First-principles data

zinc-blende-type GaN alloyed with Be and Ge at cation fractions of 16.7% and 16.7%, respectively, zero stress, one Ga₃₂Be₈Ge₈N₄₈ special quasirandom structure (SQS) by r2SCAN+rVV10 -> Ga effective coordination number 4.0, average bond length of Ga 1.936 Å, Ge effective coordination number 4.0, average bond length of Ge 1.870 Å, Be effective coordination number 3.9, average bond length of Be 1.798 Å
Ga-doped antipolar orthorhombic Pbca ZrO₂ with 6.25% Ga on the cation sites and 1.56% charge-compensating O vacancies on the O sites, polar-phase (111) in-plane lattice, ε∥ = -2%, this phase in its lowest-energy epitaxial orientation, single quasirandom Zr₃₀Ga₂O₆₃ supercell by r2SCAN+rVV10 -> Ga effective coordination number 5.6, average bond length of Ga 2.015 Å, Zr effective coordination number 6.7, average bond length of Zr 2.132 Å, O effective coordination number 3.4, average bond length of O 2.122 Å